Simulation summary

Pt3In7 (Im-3m) was studied in revTPSS, where its calculated bandgap energy equals 0.00 eV. MgScAgTl (F-43m) was studied in GGA-PBEsol, where its calculated bandgap energy equals 0.00 eV. ZnTiO3 (Pna2_1) ((001)-plane biaxial strain: -1.5%) was studied in HSEsol, where its calculated bandgap energy equals 4.46 eV. Experimentally, unstrained ZnTiO3 (R-3) has a band gap of 3.06 eV. Within HSE06 hybrid DFT, Sc3GaP4 (Cm) is found to have a calculated bandgap energy of 2.10 eV.